Computed values

Crystal & Symmetry & System & Functional & Remark & Result \\
\hline
NbScB$_4$ & Immm & isolated Si solute atom & r2SCAN & it replaces B; with a chemical potential of -1.15 eV for the replaced atom & impurity solution energy relative to its pure element 1.35 eV \\
gray tin (elemental tin) & - & isolated Ge solute atom & r2SCAN & it replaces Sn & impurity solution energy relative to its pure element 0.21 eV; heat of solution ΔH$_{sol}$ at the solubility limit 0.21 eV; solute relaxation volume -13.6 Å³ per solute atom \\
Sn$_2$GaNb$_5$ & I4/mcm & isolated Al solute atom & r2SCAN & it replaces Ga; with a chemical potential of -0.94 eV for the replaced atom & impurity solution energy relative to its pure element -0.81 eV \\
tetragonal pentavanadium trisilicide & - & isolated Te solute atom & r2SCAN & it replaces Si; with a chemical potential of -1.19 eV for the replaced atom & impurity solution energy relative to its pure element 0.51 eV \\
rock salt titanium(IV) carbide & Fm$\bar{3}$m & dilute point defect Hf$_{Ti}$ & r2SCAN & with a chemical potential of -1.96 eV for the replaced atom & impurity solution energy relative to its pure element -1.72 eV \\
L12 PtNi$_3$ & - & isolated As solute atom & r2SCAN & it replaces Pt; with a chemical potential of -0.36 eV for the replaced atom & impurity solution energy relative to its pure element -0.49 eV \\
SnZrTe & P4/nmm & isolated Mn solute atom & r2SCAN & it replaces Sn; with a chemical potential of -0.2 eV for the replaced atom & impurity solution energy relative to its pure element 0.39 eV \\
MnP-type PdGe & Pnma & dilute Ga solute & r2SCAN & it replaces Ge; with a chemical potential of -0.11 eV for the replaced atom & impurity solution energy relative to its pure element -0.65 eV \\